Simulation summary

| formula | symmetry | case | functional | remark | result |
|---|---|---|---|---|---|
| NaHgF3 | R3c | (11-20) surface, 8.8 Å film | PBEsol | - | E$_{surf}$ 0.27 J/m^2 |
| WReS$_4$ | - | 2D slab | PBEsol | - | near-Fermi-level density of states (DOS, window half-width ≈ 0.4 eV) 0.404 states/eV per atom |
| ScZn$_2$ | P-62m | - | r2SCAN+D3(BJ) | - | near-Fermi-level density of states (DOS, window half-width ≈ 0.4 eV) 0.470 states/eV per atom |
| Sc$_2$RuBi | P4/mmm | (110) surface, 4.6 Å thin film | r2SCAN+SOC | - | E$_{surf}$ 1.13 J/m^2 |
| HfZrTiS6 | Cm, No. 8 | sheet, 1 layer | optB88-vdW | - | E$_{vac}$ − E$_{VBM}$ 6.56 eV |
| HfNi$_3$Zn$_2$ | P-3m1 | - | HSE06 | doubtful: it includes the strain energy of another functional's geometry | formation energy per atom -0.33 eV atom⁻¹ |
| hexagonal GdInO$_3$ | - | point defect Ba$_\text{Gd}$ (site 2 of 2), substituted fraction x = 1/6 | PBEsol | - | unit cell dimension a 6.406 Å; lattice parameter c 12.35 Å; doped-site bond distance d$_{avg}$, averaged over the 7 nearest neighbours 2.652 Å; relative variation of the volume per atom 2.722 % |
| Nb2W2O11 | R-3m | - | rVV10 | - | V/N 15.9 A^3/atom |
| Sc$_4$NiCu$_2$Ga | R-3m | point defect Ni$_\text{Ga}^{0}$, vs. pure elements, 32 atoms/cell | r²SCAN | - | energy of formation 0.49 eV |
| MgGeAs2 | I-42d | V substituting for Ge, 1 in 8 | mTASK | - | calculated largest energy gap near the Fermi level 0.455 eV; calculated energy of the lowest unoccupied state relative to the highest occupied state 0.455 eV |
| half-Heusler MgNiSb | - | - | PBEsol+DMFT | - | maximum long-time d-shell magnetic moment in the paramagnetic phase 0.058 μ_B; largest unscreened (instantaneous) d-shell local moment 0.903 μ_B |
| Fr8Pd4Sb3As | Imm2 | - | PBEsol | - | near-Fermi-level density of states (DOS, window half-width ≈ 0.4 eV) 0.646 states/eV per atom; mixing energy relative to Fr$_2$PdAs and Fr$_2$PdSb in the Amm2 structure 6.239 meV/atom |